Computed values

With r2SCAN+rVV10, we obtain for a CdP₂(100)/Sr₃V₂O₈(011̄2) junction a work of separation of 0.763 J/m², a shortest distance across of 2.21 Å and an interface dipole of 1.01 eV.
Calculations on a NbPd₃(112)/ZrB₂(0001) junction with r2SCAN+rVV10 yield a work of separation of 5.04 J/m², a shortest distance across of 2.25 Å and a contact potential of -1.22 eV.
With r2SCAN+rVV10, we obtain for P4/mmm MnPt(110) on P21/m Zn3Mo2O9(001) (remark: this method failed a lab check: work of separation) a work of separation of 1.47 J/m².
With r2SCAN+rVV10, we obtain for Pm-3m TaIr3(110) on I4/mmm Bi2O2Se(103) (remark: this method failed a lab check: work of separation) a work of separation of 2.39 J/m².
Calculations on a Sn(110)/CoSn₂(101) junction with r2SCAN+rVV10 yield a work of separation of 1.54 J/m², a shortest distance across of 2.53 Å and a contact potential of 0.147 eV.
With r2SCAN+rVV10, we obtain for a ZnSe(110)/Cs₂O(0001) junction a work of separation of 0.253 J/m², a shortest distance across of 3.58 Å and an interface dipole of 1.87 eV.
With r2SCAN+rVV10, we obtain for a Co₂FeAl(110)/Si(110) junction (remark: this method failed a lab check: work of separation) a work of separation of 3.74 J/m².
With r2SCAN+rVV10, we obtain for a LaNbO₄(010)/Ta₃N₅(110) junction a work of separation of 1.42 J/m², a shortest distance across of 2.06 Å and an interface dipole of -1.02 eV.
Calculations on Fm-3m Pt(111) on Im-3m V(110), fit 4 with r2SCAN+rVV10 yield a work of separation of 6.72 J/m², a shortest distance across of 2.53 Å and a contact potential of 0.817 eV.
With r2SCAN+rVV10, we obtain for an IrO₂(110)/LiBr(100) junction (remark: this method failed a lab check: work of separation) a work of separation of 1.07 J/m².
Calculations on a Ge₂Sb₂Te₅(0001)/CaTiSiO₅(100) junction with r2SCAN+rVV10 yield a work of separation of 0.352 J/m², a shortest distance across of 3.07 Å and an interface dipole of -0.0813 eV.
Calculations on I4/mmm Ba3In2O6(001) on Fm-3m PbSe(100) with r2SCAN+rVV10 yield a work of separation of 0.990 J/m², a shortest distance across of 2.43 Å and an interface dipole of -1.43 eV.
Calculations on a CaO₂(001)/tetragonal GeO₂(100) junction, fit 2 with r2SCAN+rVV10 yield a work of separation of 0.380 J/m², a shortest distance across of 2.58 Å and an interface dipole of -0.0410 eV.
With r2SCAN+rVV10, we obtain for P63/mmc Ti(0001) on P6/mmm TiB2(10-11) a work of separation of 4.91 J/m², a shortest distance across of 2.29 Å and a contact potential of 0.0326 eV.
Calculations on a CaB₂O₄(101)/CdZnTe₂(100) [zincblende (110)] junction with r2SCAN+rVV10 yield a work of separation of 0.567 J/m², a shortest distance across of 2.28 Å and an interface dipole of -0.797 eV.
With r2SCAN+rVV10, we obtain for a MgB₂(101̄1)/TiSi(110) junction a work of separation of 2.33 J/m², a shortest distance across of 1.97 Å and a contact potential of -0.516 eV.